SbP5 (Cm)
functional: r²SCAN+D3(BJ)
average DOS within approximately ±0.2 eV of the Fermi level: 0.048 states/eV per atom

URhIn (P-62m)
functional: HSE
remark: doubtful: it includes the strain energy of another functional's geometry
ΔE_f: -0.77 eV per atom

RbYBiH (R3m)
functional: HSE
cell volume per atom: 37.7 A^3/atom

Zr2Pt6B (Fm-3m)
functional: r²SCAN+SOC
average DOS within approximately ±0.2 eV of the Fermi level: 0.985 states/eV per atom

Ga4Sb4P5As3 (Pmm2)
functional: GAM
remark: doubtful: it relaxed to a cell whose proportions differ from the given one's by over 8%
ΔE_f: 0.15 eV per atom

Y2W (I4/mmm), at 2 GPa
functional: HSE
calculated energy band gap: 0.00 eV

Mg2CdS2Te (Cmc2_1), +4.5% biaxial strain in the (001) plane
functional: r²SCAN
calculated energy band gap: 2.29 eV

Ag2HfWO6 (R3)
functional: HSE
ΔE_f: -1.98 eV per atom

ZrVCu2Ga4 (P4mm)
functional: HSE
cell volume per atom: 15.3 A^3/atom

TiTe3 (titanium tritelluride) (P4/mmm)
functional: DFT-LDA
ΔE_f: -0.01 eV per atom

CoPdGeSi3 (R3m), on the lattice of CoNiGeSi3
functional: HSE12+SOC
calculated energy band gap: 0.00 eV

Pb3Sn2CdS6 (C2/m)
functional: PET-OMAD-S (machine-learned potential)
cell volume per atom: 24.0 A^3/atom

BaCaPH (P6_3mc)
functional: optB88-vdW
ΔE_f: -1.10 eV per atom

delafossite copper indium oxide
functional: MACE-MPA-0 (machine-learned potential)
ΔE_f: -1.28 eV per atom

TiNbN2 (P4/mmm), -0.8% biaxial strain in the (001) plane
functional: vdW-DF-cx
remark: doubtful
E(ε) − E(0): 3.237 meV atom⁻¹

Ca8Ni3Pt (Pm), -1.6% uniaxial strain along [001]
functional: GGA-PBEsol
calculated energy band gap: 0.00 eV

Ni3Pt5Si4 (I-42m), I-42m order with 75% unlike pairs
functional: GGA-PBEsol
cell volume per atom: 14.1 A^3/atom

TiReCo4 (F-43m)
functional: TPSS
calculated energy band gap: 0.00 eV

IrTl2BiO8 (Cmmm)
functional: r²SCAN
cell volume per atom: 13.7 A^3/atom

Ti4Co3IrP4 (P-43m), on the lattice of Ti4Co3IrAs4
functional: TASK
calculated energy band gap: 1.20 eV

Cd4Te3Se (P-43m), +1.6% biaxial strain in the (001) plane
functional: B3LYP
calculated energy band gap: 1.55 eV

LaZnHfAs3 (P2_1/m), +1.2% uniaxial strain along [001]
functional: PET-MAD-S 1.6 (machine-learned potential)
cell volume per atom: 23.0 A^3/atom

C54 titanium digermanide (Fddd)
functional: r²SCAN
reflectance at 589 nm: 51.48 %
refractive index at 589 nm: 3.914
extinction coefficient κ (λ = 589 nm): 2.849
refractive index at 193 nm: 1.409
extinction coefficient κ (λ = 193 nm): 3.281

ZrW3O8 (Cm)
functional: r²SCAN
ΔE_f: -2.20 eV per atom

Ga3AsBi2 (P4/mmm)
functional: N12
cell volume per atom: 22.1 A^3/atom

TiCrP (P-62m), +2.4% biaxial strain in the (0001) plane
functional: LAK
average DOS within approximately ±0.2 eV of the Fermi level: 0.476 states/eV per atom

Co3Al2Si (P4/mmm), spins alternating (100) planes
functional: r²SCAN
cell volume per atom: 11.2 A^3/atom

CuSb (P21/m), at 2 GPa
functional: GGA-PBEsol
average DOS within approximately ±0.2 eV of the Fermi level: 0.397 states/eV per atom
average Fermi velocity: 9.821 10⁵ m/s

AgCuHgSnS4 (I-4)
functional: WC
calculated energy band gap: 0.00 eV

Cs2RbScF6 (Fm-3m)
functional: SOGGA
cell volume per atom: 20.3 A^3/atom

Sn2Re2Se5Te3 (P3m1), at 2 GPa
functional: rev-vdW-DF2
remark: doubtful: the average over energy may be far from the value at the Fermi level itself, and can even change the other way
average DOS within approximately ±0.4 eV of the Fermi level: 0.607 states/eV per atom

Zr4Se5S3 (Pm)
functional: r²SCAN+D3(BJ)
ΔE_f: -1.69 eV per atom